Computed values

We ran r2SCAN on Au2 C2 Ta2 Ti1 (R$\bar{3}$m) and found that its ΔE$_{f}$ is -0.6 eV/atom.
When Ge4 Se1 Te3 (R3m) is calculated with HSE06, the calculated VBM–CBM gap is 0.5 eV.
We ran r2SCAN on the (101) surface of LiBiS2 (Fdd2) and found that its specific surface energy is 0.3 J m-2.
We ran r2SCAN on La1 Mg1 Sn1 (Pnma) and found that its total magnetic moment per atom is 0.3 μ_B/atom.